First-principles data

Rb3YPu2S6 (C2/m) | r2SCAN+rVV10 | electron effective mass along b 15 m_0
TlAgNpSe3 (Cmcm) | r2SCAN+rVV10 | effective electron mass in the a direction 2.9 m_0 | electron effective mass along b 5.3 m_0 | electron effective mass along c 8.7 m_0
Sr6Au2N3Cl (P-3m1) | r²SCAN | effective mass of electrons in the (001) plane 0.24 m_0 | electron effective mass along c 13 m_0
NpOBr2 (Cm) | r2SCAN+rVV10 | effective electron mass in the a direction 4.5 m_0 | electron effective mass along b 6.0 m_0
Cs3(SeO4)F (I4/mcm) | r²SCAN | effective mass of electrons in the (001) plane 0.58 m_0 | electron effective mass along c 0.52 m_0
C5H4ClN3O2 (Pnma) | r2SCAN+rVV10 | effective electron mass in the a direction 3.3 m_0 | electron effective mass along c 6.7 m_0 | electron effective mass along b 10 m_0
C15H17NO (P21) | r2SCAN+rVV10 | electron effective mass along b 2.5 m_0 | effective electron mass in the a direction 3.3 m_0
ordered ScSBr0.5Cl0.5 (Pmm2) | r2SCAN+rVV10 | electron effective mass along b 1.5 m_0 | effective electron mass in the a direction 1.8 m_0 | electron effective mass along c 2.6 m_0
LaAlNpO6 (P-31c) | r²SCAN | effective mass of electrons in the (001) plane 9.0 m_0 | electron effective mass along c 33 m_0
2H-CuGaO2 | r²SCAN | effective mass of electrons in the (001) plane 0.57 m_0 | electron effective mass along c 0.40 m_0
scheelite-type CaSeO4 | r²SCAN | effective mass of electrons in the (001) plane 0.55 m_0 | electron effective mass along c 0.62 m_0
Tl3Mg2UTe6 (C2/m) | r2SCAN+rVV10 | electron mass 5° off the a-axis 1.9 m_0 | electron effective mass along b 2.1 m_0 | electron effective mass at 5° from the normal to the ab plane 6.5 m_0
Cu2ZrSe3 (P2_1/m) | r2SCAN+rVV10 | electron effective mass along b 0.31 m_0 | electron effective mass in a direction tilted 11 degrees from the c axis 0.92 m_0 | effective mass of electrons at an angle of 11° to the normal of the (100) plane 7.2 m_0
BiZn2O2(PO4) (Pnma) | r²SCAN | electron effective mass along b 0.49 m_0 | electron effective mass along c 0.83 m_0
Ba3MgTiWO9 (P6_3mc) | r²SCAN | effective mass of electrons in the (001) plane 1.8 m_0 | electron effective mass along c 1.5 m_0
RbBaCrO4 (Pnma) | r2SCAN+U | electron effective mass along b 3.1 m_0 | effective electron mass in the a direction 4.9 m_0 | electron effective mass along c 13 m_0
CmSb5O12 (R-3m) | r²SCAN | effective mass of electrons in the (001) plane 1.5 m_0 | electron effective mass along c 1.7 m_0
Fr2MgSe2 (Ibam) | r2SCAN+rVV10 | electron effective mass along c 0.23 m_0 | effective electron mass in the a direction 0.23 m_0 | electron effective mass along b 0.24 m_0
Rb2CeTbSe4 (P2/m) | r2SCAN+rVV10 | electron effective mass along b 1.6 m_0 | me* at 10° from [101] 1.7 m_0 | me* at 3° from [10−1] 1.9 m_0
LiCu2AsSe4 (I-42m) | r²SCAN | effective mass of electrons in the (001) plane 0.32 m_0 | electron effective mass along c 0.30 m_0
Fr3GaO3 (C2/m) | r2SCAN+rVV10 | me* at 5° from [10−1] 0.30 m_0 | electron effective mass perpendicular to that direction 0.25 m_0
AgAuS (P2_1/m) | r2SCAN+rVV10 | electron effective mass at 7° from the normal to the ab plane 0.081 m_0 | electron effective mass along b 0.13 m_0 | electron mass 7° off the a-axis 0.95 m_0
AgCr(SeO3)2 (Pna21) | r2SCAN+U | electron effective mass along c 0.87 m_0 | electron effective mass along b 0.91 m_0 | effective electron mass in the a direction 1.6 m_0
LiNpO2(AsO4) (P-1) | r²SCAN | me* at 13° from [111] 2.2 m_0 | me* at 23° from [01−1] 6.4 m_0 | effective mass of electrons at an angle of 11° to the normal of the (100) plane 13 m_0